We ran PET-OMAD-S (machine-learned potential) on the (11-20) surface plane of rhombohedral AlBN₂ in R3m (4.3 Å film) and found that its surface energy per unit area is 1.7 J/m².